DFT results

formula, space group, functional, main EELS peak energy (TDDFT) [eV]
Mo6ReIr, Pm-3, time-dependent r2SCAN, 25.7
Re2OsC, P-6m2, time-dependent r2SCAN, 30.3
Li2AcAlS4, P3_121, time-dependent r2SCAN, 19.6
Si3BC3N, R3m, time-dependent r2SCAN, 23.7
cubic dimagnesium silicide, -, time-dependent r2SCAN, 13.2
Ru2AlSi, Fm-3m, time-dependent r2SCAN, 24.6
LiAl3Si6, Pmma, time-dependent r2SCAN, 16.0
Mn2CoB2, Cmmm, time-dependent r2SCAN, 24.6
MoOs3B4, P-6m2, time-dependent r2SCAN, 28.3
Al4BCP, Imma, time-dependent r2SCAN, 18.3
Mo5B6, Cmmm, time-dependent r2SCAN, 26.1
ordered W0.5Mo0.5C, P-6m2, time-dependent r2SCAN, 27.9
LiMnIr6, Pmmm, time-dependent r2SCAN, 31.0
Co11Si28, R-3m, time-dependent r2SCAN, 20.3
LiAlSnS4, I-4, time-dependent r2SCAN, 18.0
WRuOs, Ama2, time-dependent r2SCAN, 28.7